Calculated properties

an unsupported 8-cation-layer (011) slab cleaved from ferroelectric o-Hf0.5Zr0.5O2 (Pca21) (polar axis c, Hf and Zr in alternate planes, 1×2 cell, with 1 × (O²⁻ added on the positive face and O²⁻ taken off on the negative face) per 75 Å² cell) was studied in r2SCAN+rVV10 (remark: not checked against measurements), where its layer-averaged cation Bader charge (cation layer 7, numbered from the positive face of the polarisation) equals 2.66 e and its layer-averaged cation Bader charge (cation layer 8, numbered from the positive face of the polarisation) equals 2.60 e.